With r²SCAN+rVV10, we obtain for the (10-12) surface of NdAgSn (P63mc) a surface energy of 1.23 J/m². Calculations on the (111̄) surface plane of monoclinic La₆Ga₁₁TaO₂₈ (C2) with DFT (r2SCAN) yield a surface energy of 1.05 J/m². With r²SCAN+rVV10, we obtain for the (100) surface plane of tetragonal SnGe₂Si (I4̄2d) a surface energy of 1.13 J/m². Calculations on the (10-13) surface of ErCuGe (P63mc) with DFT-PBEsol yield a surface energy of 1.56 J/m². With r²SCAN+rVV10, we obtain for the (110) surface plane of zinc-blende BAs a surface energy of 1.81 J/m². Calculations on the (0001) surface plane of hexagonal Zn₂Zr₃O₈ (P6₃mc) with DFT (r2SCAN) (remark: may be polar) yield a surface energy of 0.59 J/m². With DFT-PBEsol, we obtain for the (10-12) surface of Nb2CP (P63/mmc) a surface energy of 2.37 J/m². With r²SCAN+rVV10, we obtain for the (101) surface plane of tetragonal V₅Ge₃ (I4/mcm) a surface energy of 2.08 J/m². Calculations on the (001) surface plane of tetragonal Ga₁₆MoTe₇Se₃₂ (I4/m) with DFT (r2SCAN) yield a surface energy of 0.59 J/m². With DFT (r2SCAN), we obtain for the (111) surface of TiTe4 (P4/mcc) a surface energy of 0.22 J/m². Calculations on the (213̄0) surface plane of hexagonal DyHg₃ (P6₃/mmc) with DFT (r2SCAN) yield a surface energy of 0.75 J/m². Calculations on the (111̄) surface plane of monoclinic Na₃Zn₂SbO₆ (C2/m) with DFT (r2SCAN) yield a surface energy of 0.91 J/m². Calculations on the (101̄2) surface plane of hexagonal Lu₂In (P6₃/mmc) with DFT (r2SCAN) yield a surface energy of 1.22 J/m². With r²SCAN+rVV10, we obtain for the (101̄4) surface plane of rhombohedral CsBiTe₂ (R3̄m) a surface energy of 0.26 J/m². With RPBE, we obtain for the (331) surface plane of B1 InSe a surface energy of 0.02 J/m². Calculations on the (110) surface plane of tetragonal Ti₂Cu (I4/mmm) with DFT (r2SCAN) yield a surface energy of 2.20 J/m². Calculations on the (110) surface plane of tetragonal CaSnSe₂ (P4/mmm) with DFT (r2SCAN) yield a surface energy of 0.33 J/m². With DFT (r2SCAN), we obtain for the (100) surface of Pt2Ga (Pmma) a surface energy of 1.53 J/m². Calculations on the (101̄1) surface plane of rhombohedral LiCuTa₂O₆ (R3) with DFT (r2SCAN) yield a surface energy of 1.10 J/m². With DFT (r2SCAN), we obtain for the (104) surface plane of tetragonal ScNi₂Si₂ (I4/mmm) (no spin) a surface energy of 1.76 J/m². With r²SCAN+U, we obtain for the (123̄2) surface plane of rhombohedral In₃VO₆ (R3̄) a surface energy of 1.21 J/m². Calculations on the (10-10) surface of Sc2SnC (P63/mmc) with DFT (r2SCAN) yield a surface energy of 1.17 J/m². With DFT (r2SCAN), we obtain for the (101̄1) surface plane of rhombohedral CdMo₆Se₈ (R3̄) a surface energy of 0.30 J/m². With DFT (r2SCAN), we obtain for the (010) surface plane of orthorhombic Ca₂AuSi₃ (Fmmm) a surface energy of 1.21 J/m². With DFT (r2SCAN), we obtain for the (113) surface plane of orthorhombic WMo (Cmmm) a surface energy of 3.42 J/m². Calculations on the (010) surface plane of monoclinic AgCd₂InS₄ (Cm) with r²SCAN+rVV10 yield a surface energy of 0.53 J/m². With DFT (r2SCAN), we obtain for the (201) surface plane of orthorhombic MgTi₃N₄ (Cmmm) a surface energy of 1.40 J/m². Calculations on the (0001) surface of Ti3Ir3Al2 (R3m) with DFT (r2SCAN) yield a surface energy of 1.99 J/m². With r²SCAN+rVV10, we obtain for the (001) surface plane of monoclinic BiIn₇Se₂₀ (Cm) a surface energy of 0.22 J/m². With DFT (r2SCAN), we obtain for the (013) surface plane of orthorhombic W₃Mn₃B₄ (Amm2) a surface energy of 3.10 J/m². Calculations on the (211) surface plane of tetragonal RbInTe₂ (I4/mcm) with r²SCAN+rVV10 yield a surface energy of 0.35 J/m². With r²SCAN+U+rVV10, we obtain for the (011) surface of Ti2VO4 (Fdd2) a surface energy of 1.78 J/m².